First-principles data

Nb4C3 (space group R-3m), -0.5% uniaxial strain along [11-20]; MEAM (force field) (remark: doubtful: the cells may differ in a second way, such as a distortion that only some of them made, so their differences needn't come from the stated change); elastic strain energy: -0.106 meV per atom; uniaxial tensile stress (negative in compression): -1.486 GPa
Y₂GeO₅ (space group C2/c), -1.6% (001) biaxial strain; PBE; electron effective mass m*: 0.48 m₀
ScTaO₄ (space group Cmmm); SevenNet-0 (machine-learned potential); bulk modulus B0: 178 GPa
As₄S₃Te₃ (space group C2/m); r2SCAN+D3(BJ); average distance from the As site to its first coordination shell: 2.664 Å
AlVO₂Se₂ (space group Cmmm); PET-OMat-S (machine-learned potential); cell volume per atom: 15.5 A^3/atom
Sr₂TiRuO₆ (space group I4/m), +0.8% (001) biaxial strain; AM05; calculated energy band gap: 0.00 eV
ZrSi₃C₂Ge₂ (space group Amm2), under 10 GPa pressure; PBEsol; average DOS within approximately ±0.2 eV of the Fermi level: 0.464 states/eV per atom
ZrTi₅ (space group P6̄m2), under 5 GPa pressure; PBEsol; calculated energy band gap: 0.00 eV
Bi₂RuAlO₆ (space group P4/mmm); MACE-MPA-0 (machine-learned potential); wavenumber of the lowest-lying optical phonon at the Brillouin zone centre (negative if imaginary): -253.4 cm-1
InGaPAs (space group R3m), +1% biaxial (0001) strain at constant perpendicular cell length; HSE06@PBE; calculated energy band gap: 0.46 eV
CaCNi3 (space group Pm-3m); MACE-MPA-0 (machine-learned potential) (remark: without LO-TO splitting); highest Γ-point phonon frequency: 410 cm-1
BiAlO₃ (space group R3m); MACE-MPA-0 (machine-learned potential); cell volume per atom: 11.7 A^3/atom